Calculated properties

## vertical yttrium oxybromide/tin monosulfide heterostructure of monolayers
HSE06 with r2SCAN's spin-orbit shift results
calculated bandgap of SnS: 2.13 eV
calculated bandgap of YOBr: 5.89 eV

## vertical zirconium nitride bromide/Sb2Te2Se heterostructure of monolayers
HSE06 with r2SCAN's spin-orbit shift results
calculated bandgap of Sb2Te2Se: 0.762 eV
calculated bandgap of ZrNBr: 2.58 eV

## AlOCl on SnSe2
HSE06 with r2SCAN's spin-orbit shift results
calculated bandgap of SnSe2: 1.45 eV
calculated bandgap of AlOCl: 7.51 eV

## vertical zirconium nitride iodide/gallium(II) sulfide heterostructure of monolayers
HSE06 with r2SCAN's spin-orbit shift results
calculated bandgap of GaS: 3.30 eV
calculated bandgap of ZrNI: 1.17 eV

## ZrSSe on PtSe2
HSE06 with r2SCAN's spin-orbit shift results
calculated bandgap of PtSe2: 1.74 eV
calculated bandgap of ZrSSe: 1.38 eV

## vertical tungsten diselenide/bismuth tellurochloride heterostructure of monolayers
HSE06 with r2SCAN's spin-orbit shift results
remark: unreliable, as it has next to no gap
calculated bandgap of BiTeCl: 1.54 eV
calculated bandgap of WSe2: 1.72 eV

## vertical platinum disulfide/platinum ditelluride heterostructure of monolayers
HSE06 with r2SCAN's spin-orbit shift results
calculated bandgap of PtTe2: 0.646 eV
calculated bandgap of PtS2: 2.62 eV

## vertical PtSeTe/MoSTe heterostructure of monolayers
HSE06 with r2SCAN's spin-orbit shift results
calculated bandgap of MoSTe: 1.49 eV
calculated bandgap of PtSeTe: 1.13 eV

## PtSeS on PdSe2
HSE06 with r2SCAN's spin-orbit shift results
calculated bandgap of PdSe2: 2.25 eV
calculated bandgap of PtSeS: 2.11 eV

## AlOCl on WTe2
HSE06 with r2SCAN's spin-orbit shift results
calculated bandgap of WTe2: 1.14 eV
calculated bandgap of AlOCl: 7.51 eV

## vertical WSSe/MoTeS heterostructure of monolayers
HSE06 with r2SCAN's spin-orbit shift results
calculated bandgap of MoTeS: 1.49 eV
calculated bandgap of WSSe: 1.90 eV

## vertical yttrium oxyiodide/BiITe heterostructure of monolayers
HSE06 with r2SCAN's spin-orbit shift results
calculated bandgap of BiITe: 1.17 eV
calculated bandgap of YOI: 4.44 eV

## vertical PbBi2Te4/platinum disulfide heterostructure of monolayers
HSE06 with r2SCAN's spin-orbit shift results
calculated bandgap of PtS2: 2.62 eV

## vertical hafnium diselenide/platinum ditelluride heterostructure of monolayers
HSE06 with r2SCAN's spin-orbit shift results
remark: unreliable, as it has next to no gap
calculated bandgap of PtTe2: 0.646 eV
calculated bandgap of HfSe2: 1.13 eV

## vertical cadmium bromide/phosphorene heterostructure of monolayers
HSE06 with r2SCAN's spin-orbit shift results
calculated bandgap of phosphorene: 1.55 eV
calculated bandgap of CdBr2: 4.38 eV

## vertical phosphorene/molybdenum diselenide heterostructure of monolayers
HSE06 with r2SCAN's spin-orbit shift results
calculated bandgap of MoSe2: 1.79 eV
calculated bandgap of phosphorene: 1.55 eV

## PtTeS on WSe2
HSE06 with r2SCAN's spin-orbit shift results
remark: unreliable, as it has next to no gap
calculated bandgap of WSe2: 1.72 eV
calculated bandgap of PtTeS: 1.23 eV

## vertical Mo0.75W0.25Te2/WTeS heterostructure of monolayers
HSE06 with r2SCAN's spin-orbit shift results
calculated bandgap of WTeS: 1.65 eV
calculated bandgap of Mo0.75W0.25Te2: 1.33 eV

## vertical gallium(II) sulfide/zirconium nitride chloride heterostructure of monolayers
HSE06 with r2SCAN's spin-orbit shift results
calculated bandgap of ZrNCl: 2.88 eV
calculated bandgap of GaS: 3.30 eV

## vertical Mo0.5W0.5S2/ZrSeS heterostructure of monolayers
HSE06 with r2SCAN's spin-orbit shift results
calculated bandgap of ZrSeS: 1.38 eV
calculated bandgap of Mo0.5W0.5S2: 2.05 eV

## vertical MoSTe/palladium disulfide heterostructure of monolayers
HSE06 with r2SCAN's spin-orbit shift results
calculated bandgap of PdS2: 2.21 eV
calculated bandgap of MoSTe: 1.49 eV

## vertical CdPSe3/germanium diiodide heterostructure of monolayers
HSE06 with r2SCAN's spin-orbit shift results
calculated bandgap of GeI2: 2.66 eV
calculated bandgap of CdPSe3: 2.37 eV

## vertical MoSi2N4/hafnium disulfide heterostructure of monolayers
HSE06 with r2SCAN's spin-orbit shift results
calculated bandgap of HfS2: 2.01 eV
calculated bandgap of MoSi2N4: 2.40 eV

## YOBr on MoO3
HSE06 with r2SCAN's spin-orbit shift results
calculated bandgap of MoO3: 3.04 eV
calculated bandgap of YOBr: 5.89 eV

## vertical cadmium bromide/hafnium nitride iodide heterostructure of monolayers
HSE06 with r2SCAN's spin-orbit shift results
calculated bandgap of HfNI: 1.37 eV
calculated bandgap of CdBr2: 4.38 eV

## vertical lead(II) oxide/antimony triiodide heterostructure of monolayers
HSE06 with r2SCAN's spin-orbit shift results
calculated bandgap of SbI3: 2.42 eV
calculated bandgap of PbO: 3.56 eV

## vertical zirconium diselenide/Mo0.25W0.75S2 heterostructure of monolayers
HSE06 with r2SCAN's spin-orbit shift results
calculated bandgap of Mo0.25W0.75S2: 2.05 eV
calculated bandgap of ZrSe2: 1.08 eV

## vertical MgPSe3/SnSb2Te4 heterostructure of monolayers
HSE06 with r2SCAN's spin-orbit shift results
calculated bandgap of SnSb2Te4: 0.585 eV
calculated bandgap of MgPSe3: 3.04 eV

## vertical magnesium iodide/germanium selenide heterostructure of monolayers
HSE06 with r2SCAN's spin-orbit shift results
calculated bandgap of GeSe: 1.82 eV
calculated bandgap of MgI2: 4.25 eV

## vertical hafnium nitride iodide/tin diselenide heterostructure of monolayers
HSE06 with r2SCAN's spin-orbit shift results
calculated bandgap of SnSe2: 1.45 eV
calculated bandgap of HfNI: 1.37 eV

## GaS on BiI3
HSE06 with r2SCAN's spin-orbit shift results
calculated bandgap of BiI3: 2.16 eV
calculated bandgap of GaS: 3.30 eV

## vertical BiITe/PtSeS heterostructure of monolayers
HSE06 with r2SCAN's spin-orbit shift results
calculated bandgap of PtSeS: 2.11 eV
calculated bandgap of BiITe: 1.17 eV